Fe2GeO4 (I4_1/amd), Sb at the Ge position, on 1 of 4 sublattice sites; MS2; mean density of states in a window of roughly ±0.4 eV centred on EF: 0.338 states/eV per atom; spin polarisation in the vicinity of the Fermi level: -80.51 %; net magnetic moment of the simulation cell (spin only): 32.01 Bohr magnetons; maximum local spin moment: 3.651 Bohr magnetons